formula  system  theory  remark  result
hydroxylated m-HfO2(-111) with terminal and bridging OH coverages of 2.3 and 2.3 nm⁻²  surface O atom (bonded to H, and to C of the adsorbate; 2.1 Å above the adsorbate-free surface's top heavy atom) beside reacted CO2 (turned into CHO3 (with OH from the slab, on Hf)), surface coverage 0.76 nm⁻²  PBEsol ΔSCF on r2SCAN+rVV10 geometries  its lab check passed, but had no case like this; other products may be lower  O 1s BE (vs. E_vac of the adsorbate-free surface, one-point calibration to experiment) 539.33 eV; ΔBE(O 1s) vs. the substrate peak 3.98 eV
silanol-terminated SiO2 (α-cristobalite, (101) face) with 4.9 single ≡Si–OH sites per nm²  surface O atom (bonded to H and Si, and to Ga of the adsorbate; 0.1 Å above the adsorbate-free surface's top heavy atom) beside intact adsorbed Ga(NMe2)3, surface coverage 0.61 nm⁻²  HSE06 ΔSCF on r2SCAN+rVV10 geometries  its lab check passed, but had no case like this; at best metastable, as a reacted form is lower  O 1s BE (vs. E_vac of the adsorbate-free surface, one-point calibration to experiment) 539.25 eV; ΔBE(O 1s) vs. the substrate peak 1.30 eV
hydroxylated (0001) surface of α-Al2O3 with a bridging OH density of 15.3 nm⁻²  surface O atom (bonded to H and 2 Al, and to Ge of the adsorbate; donating 2 H bonds to O; 0.1 Å above the adsorbate-free surface's top heavy atom) beside intact adsorbed GeH2, surface coverage 0.73 nm⁻²  r2SCAN ΔSCF on r2SCAN+rVV10 geometries  its lab check passed, but had no case like this  O 1s BE (vs. E_vac of the adsorbate-free surface, one-point calibration to experiment) 536.29 eV; ΔBE(O 1s) vs. the substrate peak 2.05 eV; initial-state contribution to the substrate-referenced oxygen 1s binding-energy shift 1.82 eV; relaxation contribution to the O 1s chemical shift with respect to the substrate peak 0.23 eV
TiSi2(001) (Strukturbericht C54, clean surface)  O atom (bonded to C, and to Si and Ti of the surface) of intact adsorbed EtCOOH, surface coverage 0.64 nm⁻²  RPBE ΔSCF on r2SCAN+rVV10 geometries  its lab check passed, but had no case like this; the thin slab distorts; the surface is metastable, as it has a lower form; a bond of the surface opens  Fermi-referenced O 1s XPS binding energy calibrated to a single measured peak 532.01 eV
(2×2)-O_hcp/Ru(0001) at θ_O = 0.25  surface O atom (bonded to 3 Ru, and to Al of the adsorbate; 0.1 Å above the adsorbate-free surface's top heavy atom) beside intact adsorbed AlMe2(OiPr), surface coverage 0.99 nm⁻²  PBEsol ΔSCF on r2SCAN+rVV10 geometries  its lab check passed, but had no case like this  Fermi-referenced O 1s XPS binding energy calibrated to a single measured peak 530.88 eV
Ir(111), with a quarter layer of O in fcc hollows (2×2)  O atom (in O2; bonded to O, and to 2 Ir of the surface) of reacted O3 (split into O2 (on Ir) and O (on Ir)), coverage 0.98 per nm²  RPBE ΔSCF on r2SCAN+rVV10 geometries  other products may be lower  Fermi-referenced O 1s XPS binding energy calibrated to a single measured peak 531.34 eV
pristine am-InGaZnO4 surface  surface O atom (bonded to Ga, and to Si of the adsorbate; 0.2 Å below the adsorbate-free surface's top heavy atom) beside reacted SiH3(NiPr2) (split into C6H16NSi (on Ga and O) and H (on Zn)), surface coverage 0.86 nm⁻²  HSE06 ΔSCF on r2SCAN+rVV10 geometries  its lab check passed, but had no case like this; one small patch, and a learned potential made the glass; other products may be lower  O 1s BE (vs. E_vac of the adsorbate-free surface, one-point calibration to experiment) 537.21 eV; ΔBE(O 1s) vs. the substrate peak 1.16 eV
bare Si(100), with buckled dimers (p(2×2))  O atom (in CHO2; bonded to C) of reacted HCOOH (split into CHO2 (on Si) and H (on Si)), coverage 0.85 per nm²  r2SCAN ΔSCF on r2SCAN+rVV10 geometries  other products may be lower; less sure, as electrons probably drifted into a level that the hole pulls down  O 1s BE (vs. E_vac of the adsorbate-free surface, one-point calibration to experiment) 536.89 eV
hydroxylated monoclinic ZrO2 (-111) facet with 4.5 μ-OH groups per nm²  surface O atom (bonded to 2 H and Zr; donating an H bond to Cl; 0.9 Å above the adsorbate-free surface's top heavy atom) beside reacted HCl (split into Cl (on Zr) and H (on O)), surface coverage 0.75 nm⁻²  r2SCAN ΔSCF on r2SCAN+rVV10 geometries  its lab check passed, but had no case like this; other products may be lower  O 1s BE (vs. E_vac of the adsorbate-free surface, one-point calibration to experiment) 538.41 eV; ΔBE(O 1s) vs. the substrate peak 3.75 eV; initial-state contribution to the substrate-referenced oxygen 1s binding-energy shift 1.75 eV; relaxation contribution to the O 1s chemical shift with respect to the substrate peak 2.00 eV
hydroxylated anatase TiO2(001) surface (4.7 terminal OH/nm²)  surface O atom (bonded to 2 Ti, and to Ti of the adsorbate; 1.2 Å below the adsorbate-free surface's top heavy atom) beside the adsorbed product of the step O-H* + O-Ti(NMe2)3* → (O)2Ti(NMe2)2* + HNMe2 (earlier: Ti(NMe2)4 binds at O-H and loses NMe2 as HNMe2), surface coverage 0.78 nm⁻²  HSE06 ΔSCF on r2SCAN+rVV10 geometries  its lab check passed, but had no case like this; the real surface's full reconstruction is left out; the product may have lower forms  O 1s BE (vs. E_vac of the adsorbate-free surface, one-point calibration to experiment) 535.03 eV; ΔBE(O 1s) vs. the substrate peak -0.73 eV
bare CoSi2(111), ending in a Si-Co-Si trilayer  O atom (bonded to C, and to Si of the surface; accepting an H bond from O) of intact adsorbed acetylacetone (enol), coverage 0.91 per nm²  PBEsol ΔSCF on r2SCAN+rVV10 geometries  its lab check passed, but had no case like this  Fermi-referenced O 1s XPS binding energy calibrated to a single measured peak 531.40 eV